Formula & Space group & Functional & Result \\
\hline
tetragonal MoNi₆Cu & P4/mmm, No. 123 & r2SCAN meta-GGA & magnitude of C_Q(Cu) 5.41 MHz; Cu NQR frequency ν_NQR (highest line) 2.70 MHz \\
tetragonal La₂Pt₄InSb₃ & P-4m2, No. 115 & r2SCAN meta-GGA & magnitude of C_Q(In) 174 MHz; In NQR frequency ν_NQR (highest line) 29.1 MHz \\
tetragonal RbBaPaO₄ & I4mm, No. 107 & r2SCAN meta-GGA & magnitude of C_Q(Ba) 61.6 MHz; Ba NQR frequency ν_NQR (highest line) 30.8 MHz; electric field gradient (EFG) V_zz at protactinium nuclei -7.59 ×10²¹ V/m²; EFG asymmetry parameter η at the Pa site 0.00 \\
rhombohedral SrMn(CO₃)₂ & R-3, No. 148 & r2SCAN+U & magnitude of C_Q(Mn) 4.38 MHz; Mn NQR frequency ν_NQR (highest line) 1.32 MHz; electric field gradient (EFG) V_zz at carbon nuclei 2.99 ×10²¹ V/m²; EFG asymmetry parameter η at the C site 0.00; electric field gradient (EFG) V_zz at oxygen nuclei 12.3 ×10²¹ V/m²; EFG asymmetry parameter η at the O site 0.97 \\
orthorhombic C₈H₁₂N₂S₂Zn₂ & Cmc2₁, No. 36 & r2SCAN+rVV10 & magnitude of C_Q(Zn) 7.49 MHz; Zn NQR frequency ν_NQR (highest line) 2.17 MHz; electric field gradient (EFG) V_zz at sulfur nuclei -3.36 ×10²¹ V/m²; EFG asymmetry parameter η at the S site 0.37; magnitude of C_Q(S) 5.65 MHz; S NQR frequency ν_NQR (highest line) 2.89 MHz \\
tetragonal Sc₂MnCuC & P4/mmm, No. 123 & r2SCAN meta-GGA & magnitude of C_Q(Mn) 140 MHz; Mn NQR frequency ν_NQR (highest line) 42.1 MHz; electric field gradient (EFG) V_zz at copper nuclei 1.02 ×10²¹ V/m²; EFG asymmetry parameter η at the Cu site 0.00; magnitude of C_Q(Cu) 5.42 MHz; Cu NQR frequency ν_NQR (highest line) 2.71 MHz \\
Zr2Co15Ni2 & R-3m & r2SCAN meta-GGA & magnitude of C_Q(Ni) 3.89 MHz; Ni NQR frequency ν_NQR (highest line) 1.95 MHz \\
orthorhombic SrCuScTeSe₂ & Cmcm, No. 63 & r2SCAN+rVV10 & magnitude of C_Q(Cu) 8.87 MHz; Cu NQR frequency ν_NQR (highest line) 4.51 MHz; electric field gradient (EFG) V_zz at scandium nuclei 0.94 ×10²¹ V/m²; EFG asymmetry parameter η at the Sc site 0.06; magnitude of C_Q(Sc) 4.98 MHz; Sc NQR frequency ν_NQR (highest line) 1.07 MHz \\
monoclinic HfTa₆Mo₂ & C2/m, No. 12 & r2SCAN meta-GGA & magnitude of C_Q(Mo) 1.81 MHz; Mo NQR frequency ν_NQR (highest line) 0.518 MHz \\
rhombohedral Ti₄NbN₂ & R-3m, No. 166 & r2SCAN meta-GGA & magnitude of C_Q(N) 0.089 MHz; N NQR frequency ν_NQR (highest line) 0.067 MHz \\
rhombohedral BaCa₂Zn₂Sn₂ & R-3m, No. 166 & r2SCAN meta-GGA & magnitude of C_Q(Ca) 0.735 MHz; Ca NQR frequency ν_NQR (highest line) 0.157 MHz; electric field gradient (EFG) V_zz at zinc nuclei 0.39 ×10²¹ V/m²; EFG asymmetry parameter η at the Zn site 0.00; magnitude of C_Q(Zn) 1.15 MHz; Zn NQR frequency ν_NQR (highest line) 0.344 MHz \\
BaNi2Bi2 & I4/mmm & r2SCAN meta-GGA & magnitude of C_Q(Bi) 429 MHz; Bi NQR frequency ν_NQR (highest line) 71.4 MHz \\